* BiSbTe3 [P2/m, #10], substitutional hafnium on the antimony site, ordered alloy, under the most favorable growth conditions for the defect, Δμ_Hf = -2.5 eV and Δμ_Sb = 0 eV relative to the elemental phases: r2SCAN+rVV10 with HSE06 band edges (remark: an unsure finite-size correction; not checked against measurements) formation energy at the VBM for charge state +1 0.19 eV, defect formation enthalpy with the Fermi energy at midgap 0.49 eV
* orthorhombic Sb2Se3 [Pnma, #62], substitutional boron on the selenium site, 4c Wyckoff site, 5 Sb neighbors at an average of 3.00 Å, chemical potentials referenced to the elemental phases (Δμi = 0): hybrid DFT (HSE06) (remark: a lower state may be missing; an unsure finite-size correction; not checked against measurements) formation energy at the VBM for charge state +5 -1.16 eV
* wurtzite InN [P63mc], interstitial Mn, with chemical potentials relative to the elements of -1.12 eV for Mn: r2SCAN with HSE06 band edges (remark: an unsure finite-size correction; a lower state may be missing; not checked against measurements) formation energy at the VBM for charge state +3 0.27 eV, formation energy at the VBM for charge state +2 0.29 eV, defect formation enthalpy with the Fermi energy at midgap 0.97 eV
* ZrO2 [Pca2_1, #29], interstitial iron, under the most favourable growth conditions for the dopant, Δμ_Fe = 0 eV relative to the elemental phase: r2SCAN with HSE06 band edges (remark: a lower state may be missing; an unsure finite-size correction; not checked against measurements) formation energy at the VBM for charge state +5 -6.49 eV
* 2H-MoTe2, substitutional germanium on the molybdenum site, under the most favourable growth conditions for the dopant, Δμ_Ge = -0.13 eV and Δμ_Mo = -0.92 eV relative to the elemental phases: r2SCAN+rVV10 with HSE06 band edges (remark: not converged with the cell's size; not checked against measurements) formation energy at the VBM for charge state 0 2.29 eV, defect formation enthalpy with the Fermi energy at midgap 2.29 eV
* cubic Dy2O3, interstitial chromium, under the most favourable growth conditions for the dopant, Δμ_Cr = 0 eV relative to the elemental phase: r2SCAN with HSE06 band edges (remark: a lower state may be missing; the defect may not keep this charge in a larger cell; an unsure finite-size correction; the guest's 4f shell is frozen; not checked against measurements) formation energy at the VBM for charge state +6 -6.81 eV
* ordered Mg0.25Zn0.75Se [P-43m, #215], interstitial molybdenum, ordered alloy, under the most favorable growth conditions for the defect, Δμ_Mo = 0 eV relative to the elemental phase: r2SCAN with HSE06 band edges (remark: a lower state may be missing; an unsure finite-size correction; not checked against measurements) formation energy at the VBM for charge state +4 1.12 eV, formation energy at the VBM for charge state +3 0.32 eV
* B4C [Cm, #8], interstitial platinum, under the most favourable growth conditions for the dopant, Δμ_Pt = -0.35 eV relative to the elemental phase: r2SCAN with HSE06 band edges (remark: a lower state may be missing; not checked against measurements) formation energy at the VBM for charge state +1 6.10 eV, formation energy at the VBM for charge state 0 7.14 eV, formation energy at the VBM for charge state -1 10.43 eV, formation energy at the VBM for charge state -2 13.39 eV, formation energy at the VBM for charge state -3 17.77 eV, defect formation enthalpy with the Fermi energy at midgap 7.14 eV
* WO3 [P21/c], interstitial Pt, in the growth that favours it most, with chemical potentials relative to the elements of 0 eV for Pt: r2SCAN with HSE06 band edges (remark: a lower state may be missing; an unsure finite-size correction; not checked against measurements) formation energy at the VBM for charge state +6 -7.51 eV, formation energy at the VBM for charge state +5 -7.05 eV
* α-TeO2 [P4_12_12, #92], substitutional iridium on the tellurium site, each chemical potential set to the energy per atom of the pure element: hybrid DFT (HSE06) (remark: an unsure finite-size correction; a hybrid suits this metal reservoir poorly; not checked against measurements) formation energy at the VBM for charge state -5 17.12 eV
* ordered AlSb0.75As0.25 [P-43m, #215], substitutional cobalt on the aluminum site, ordered alloy, under the most favorable growth conditions for the defect, Δμ_Co = -0.6 eV and Δμ_Al = -0.47 eV relative to the elemental phases: r2SCAN+rVV10 with HSE06 band edges (remark: not converged with the cell's size; not checked against measurements) formation energy at the VBM for charge state 0 2.28 eV
* YAG (Y3Al5O12) [Ia-3d], Ag on Y's site, with the pure elements as reservoirs: hybrid DFT (HSE06) (remark: a hybrid suits this metal reservoir poorly; not checked against measurements) formation energy at the VBM for charge state -2 16.18 eV
* Ga7AlAs8 [F-43m], Pb on Al's site, an ordered alloy, in the growth that favours it most, with chemical potentials relative to the elements of -0.18 eV for Pb and -1.24 eV for Al: r2SCAN with HSE06 band edges (remark: not checked against measurements) formation energy at the VBM for charge state +1 0.20 eV, formation energy at the VBM for charge state 0 1.52 eV, formation energy at the VBM for charge state -1 3.28 eV, defect formation enthalpy with the Fermi energy at midgap 0.94 eV
* ZnSe, interstitial argon, under the most favourable growth conditions for the dopant, Δμ_Ar = 0 eV relative to the elemental phase: r2SCAN with HSE06 band edges (remark: a lower state may be missing; not checked against measurements) formation energy at the VBM for charge state +2 2.69 eV, formation energy at the VBM for charge state +1 3.52 eV, formation energy at the VBM for charge state 0 3.92 eV, defect formation enthalpy with the Fermi energy at midgap 3.92 eV
* ZnInGaO4 [R3m, #160], substitutional lanthanum on the gallium site, each chemical potential set to the energy per atom of the pure element: hybrid DFT (HSE06) (remark: a hybrid suits this metal reservoir poorly; not checked against measurements) formation energy at the VBM for charge state +2 -2.26 eV
* ordered Mg0.5Zn0.5Se [P-4m2, #115], substitutional bismuth on the magnesium site, ordered alloy, under the most favorable growth conditions for the defect, Δμ_Bi = 0 eV and Δμ_Mg = -2.22 eV relative to the elemental phases: r2SCAN+rVV10 with HSE06 band edges (remark: not checked against measurements) formation energy at the VBM for charge state +1 -0.47 eV, formation energy at the VBM for charge state -1 4.70 eV, defect formation enthalpy with the Fermi energy at midgap 1.00 eV
* cubic ZnS, substitutional tungsten on the zinc site, under the most favourable growth conditions for the dopant, Δμ_W = 0 eV and Δμ_Zn = -0.61 eV relative to the elemental phases: r2SCAN with HSE06 band edges (remark: the defect may not keep this charge in a larger cell; an unsure finite-size correction; not checked against measurements) formation energy at the VBM for charge state +4 0.46 eV
* ordered Ga0.75Al0.25P [P-43m, #215], substitutional erbium on the gallium site, ordered alloy, under the most favorable growth conditions for the defect, Δμ_Er = -2.61 eV and Δμ_Ga = 0 eV relative to the elemental phases: r2SCAN with HSE06 band edges (remark: the defect may not keep this charge in a larger cell; the guest's 4f shell is frozen; not checked against measurements) formation energy at the VBM for charge state +1 2.89 eV, formation energy at the VBM for charge state -1 4.89 eV, formation energy at the VBM for charge state -2 7.67 eV
* orthorhombic GeSe, substitutional niobium on the germanium site, under the most favourable growth conditions for the dopant, Δμ_Nb = -2.13 eV and Δμ_Ge = 0 eV relative to the elemental phases: r2SCAN+rVV10 with HSE06 band edges (remark: the defect may not keep this charge in a larger cell; not checked against measurements) formation energy at the VBM for charge state -3 6.38 eV
* Al7BN8 [Cm], Se on N's site, an ordered alloy, on the 2a site with 1 B + 3 Al neighbours at a mean 1.83 Å, in the growth that favours it most, with chemical potentials relative to the elements of -1.34 eV for Se and -2.75 eV for N: r2SCAN with HSE06 band edges (remark: a lower state may be missing; the host itself is unstable; the chemical potentials are unsure; not converged with the cell's size; not checked against measurements) formation energy at the VBM for charge state +1 -0.42 eV, defect formation enthalpy with the Fermi energy at midgap 2.13 eV
* Zn4SeS3 [P-43m], interstitial Ta, an ordered alloy, in the growth that favours it most, with chemical potentials relative to the elements of -0.25 eV for Ta: r2SCAN with HSE06 band edges (remark: a lower state may be missing; not checked against measurements) formation energy at the VBM for charge state +2 1.04 eV, formation energy at the VBM for charge state +1 3.11 eV, formation energy at the VBM for charge state 0 5.62 eV, formation energy at the VBM for charge state -1 8.06 eV, defect formation enthalpy with the Fermi energy at midgap 4.08 eV
* normal spinel MgAl2O4, substitutional ruthenium on the aluminum site, under the most favourable growth conditions for the dopant, Δμ_Ru = 0 eV and Δμ_Al = -5.72 eV relative to the elemental phases: r2SCAN with HSE06 band edges (remark: not checked against measurements) formation energy at the VBM for charge state +2 -3.81 eV, formation energy at the VBM for charge state +1 -2.23 eV, formation energy at the VBM for charge state 0 0.79 eV, formation energy at the VBM for charge state -1 5.31 eV, formation energy at the VBM for charge state -2 12.72 eV, defect formation enthalpy with the Fermi energy at midgap 0.79 eV
* ordered Hf0.5Zr0.5O2 [P2_1, #4], substitutional rhodium on the hafnium site, ordered alloy, under the most favorable growth conditions for the defect, Δμ_Rh = -0.32 eV and Δμ_Hf = -8.85 eV relative to the elemental phases: r2SCAN with HSE06 band edges (remark: not checked against measurements) formation energy at the VBM for charge state -4 16.12 eV, defect formation enthalpy with the Fermi energy at midgap 0.81 eV
* zircon-type ZrSiO4, interstitial phosphorus, under the most favourable growth conditions for the dopant, Δμ_P = 0 eV relative to the elemental phase: r2SCAN with HSE06 band edges (remark: a lower state may be missing; not checked against measurements) formation energy at the VBM for charge state +1 3.41 eV, formation energy at the VBM for charge state 0 7.42 eV, formation energy at the VBM for charge state -1 11.22 eV, formation energy at the VBM for charge state -2 16.75 eV, formation energy at the VBM for charge state -3 21.38 eV, formation energy at the VBM for charge state -4 27.96 eV
* zinc blende BP [F-43m, #216], interstitial argon, under the most favourable growth conditions for the dopant, Δμ_Ar = 0 eV relative to the elemental phase: r2SCAN with HSE06 band edges (remark: a lower state may be missing; an unsure finite-size correction; not checked against measurements) formation energy at the VBM for charge state +2 11.79 eV
* luzonite Ga3AlAs4 [P-43m], W on Ga's site, an ordered alloy, in the growth that favours it most, with chemical potentials relative to the elements of 0 eV for W and -0.75 eV for Ga: r2SCAN with HSE06 band edges (remark: the defect may not keep this charge in a larger cell; not checked against measurements) formation energy at the VBM for charge state -2 6.57 eV
* α-As2Te3 [C2/m], Pb on As's site, on the 4i site with 3 Te neighbours at a mean 2.67 Å, in the growth that favours it most, with chemical potentials relative to the elements of -0.97 eV for Pb and -0.02 eV for As: r2SCAN+rVV10 with HSE06 band edges (remark: not converged with the cell's size; not checked against measurements) formation energy at the VBM for charge state +1 0.52 eV
* ordered Mg0.75Cd0.25Te [P-43m, #215], substitutional gold on the cadmium site, ordered alloy, μ(Au) = 0 eV, μ(Cd) = 0 eV, with μ = 0 for each pure element: r2SCAN+rVV10 with HSE06 band edges (remark: an unsure finite-size correction; not checked against measurements) formation energy at the VBM for charge state +3 2.62 eV
* CuAu-ordered GaAlAs2 [P-4m2], Rh on Al's site, an ordered alloy, in the growth that favours it most, with chemical potentials relative to the elements of -1.3 eV for Rh and -1.03 eV for Al: r2SCAN with HSE06 band edges (remark: not checked against measurements) formation energy at the VBM for charge state +2 1.82 eV, formation energy at the VBM for charge state +1 2.07 eV, formation energy at the VBM for charge state 0 2.64 eV, formation energy at the VBM for charge state -1 3.61 eV, formation energy at the VBM for charge state -2 5.40 eV, defect formation enthalpy with the Fermi energy at midgap 2.64 eV
* α-CaF2, substitutional lead on the calcium site, each chemical potential set to the energy per atom of the pure element: hybrid DFT (HSE06) (remark: not checked against measurements) formation energy at the VBM for charge state -4 40.26 eV
* ordered Ga0.25Al0.75P [P-43m, #215], interstitial manganese, ordered alloy, under the most favorable growth conditions for the defect, Δμ_Mn = -0.48 eV relative to the elemental phase: r2SCAN with HSE06 band edges (remark: a lower state may be missing; not checked against measurements) formation energy at the VBM for charge state +2 -0.52 eV, formation energy at the VBM for charge state +1 0.83 eV, formation energy at the VBM for charge state 0 2.71 eV, formation energy at the VBM for charge state -1 5.29 eV, defect formation enthalpy with the Fermi energy at midgap 1.79 eV
* ordered In0.5Al0.5P [P-4m2, #115], substitutional scandium on the indium site, under the most favourable growth conditions for the dopant, Δμ_Sc = -3.39 eV and Δμ_In = -0.76 eV relative to the elemental phases: r2SCAN with HSE06 band edges (remark: not checked against measurements) formation energy at the VBM for charge state 0 1.38 eV, defect formation enthalpy with the Fermi energy at midgap 1.38 eV